| Compound | Symmetry | Case | Functional | Remark | ΔEf [eV atom⁻¹] |
|---|---|---|---|---|---|
| NaLiGe2Ta2O10 | C2 | - | DFT (PBEsol) | - | -2.37 |
| yttrium monochloride | #166 | 2D slab, 1 layer | PET-OMat-S (machine-learned potential) | doubtful: it includes the strain energy of another functional's geometry | -1.64 |
| ordered WGe₀.₄Si₁.₆ | #107 | - | DFT (PBEsol) | - | -0.35 |
| Ge₄Pb₃Sn | #121 | - | DFT (PBE) | doubtful: it includes the strain energy of another functional's geometry | 0.19 |
| MoSe₂Te₂W | #6 | - | PBE+D3(BJ) | - | -0.38 |
| Al₂HfNiTi₃Zr₂ | #38 | - | SevenNet-0 (machine-learned potential) | - | -0.30 |
| CaLi₄Nb₄O₁₄Sr | #38 | - | DFT (PBEsol) | - | -2.79 |
| AgAu₂Pt₃ | #5 | - | r²SCAN+rVV10 | doubtful: it includes the strain energy of another functional's geometry | 0.02 |